Computed values

B3LYP-D4/C-PCM with no outer waters gives aqueous [SnF(OH)3(H2O)2] (octahedral, singlet) a highest harmonic frequency of 3805 cm-1.
B3LYP-D4/C-PCM with no outer waters gives [Pd(OH)2(H2O)2](aq) (S = 0 state in square-planar geometry) a highest harmonic frequency of 3798 cm-1.
B3LYP-D4/C-PCM with no outer waters predicts that aqueous [CaCl(H2O)6]⁺ (pentagonal bipyramidal, singlet) has a highest harmonic frequency of 3852 cm-1.
B3LYP-D4/C-PCM with no outer waters predicts that aqueous [SbOF(OH)4]²⁻ (octahedral, singlet) has a highest harmonic frequency of 3792 cm-1.
B3LYP-D4/C-PCM with no outer waters gives [Sr(SO4)(H2O)7](aq) (dodecahedral, singlet, ligand bound by 1 sulfuryl O; ligand, in any protonation state: sulfate) a highest harmonic frequency of 3851 cm-1.
B3LYP-D4/C-PCM with no outer waters gives the dication [Ni(NH3)5(H2O)]²⁺ in water (octahedral triplet, two unpaired electrons) a highest harmonic frequency of 3834 cm-1.
B3LYP-D4/C-PCM with no outer waters gives the dication [Ga(C2H8N2)(OH)(H2O)3]²⁺ in water (octahedral, singlet, ligand bound by 2 amine N; ligand, in any protonation state: ethylenediamine) a highest harmonic frequency of 3816 cm-1.
B3LYP-D4/C-PCM with no outer waters predicts that [YF(OH)(H2O)6]+ (solvent: water) (eight-coordinate dodecahedral, singlet spin state) has a highest harmonic frequency of 3842 cm-1.